First-principles data

Calculations on an aluminum antisite on the nitrogen site in AlN (charge +3, spin 1/2, about C1 symmetry, nucleus: Al with 4 N at 1.87 to 1.91 Å, 4.68 Å from the atom with the most spin) with r²SCAN on HSE06 geometries (remark: this charge is never the stable one) yield a quadrupole coupling eQVzz/h of ²⁷Al of -3.64 MHz and a net spin on the atom (in its Voronoi cell) of 0.010 electrons. Calculations on the germanium-vacancy pair (Ge_{Al}–V_{O}) in α-Al2O3 (charge -2, spin 1/2, about C1 symmetry, nucleus: Al with 5 O at 1.87 to 2.05 Å, 2.34 Å from the atom with the most spin) with hybrid DFT (HSE06) yield a quadrupole coupling eQVzz/h of ²⁷Al of -16.4 MHz, a field-gradient asymmetry η of 0.21, a net spin on the atom (in its Voronoi cell) of 0.043 electrons, a net s spin on the atom (in its PAW sphere) of 0.004 electrons, a net p spin on the atom (in its PAW sphere) of 0.006 electrons and a net d spin on the atom (in its PAW sphere) of 0.003 electrons.